Simulation summary

r2SCAN+rVV10 predicts that a Ge atom (bonded to 4 Cl) of intact adsorbed GeCl4 on bare (100) face of TiN (coverage 0.86 per nm²) (remark: partly dissociated, with a bond stretched by over 18%) has an interatomic distance between bonded Ge and Cl atoms of 2.50 Å and a vertical position with respect to the top non-H surface atom prior to adsorption of 3.4 Å.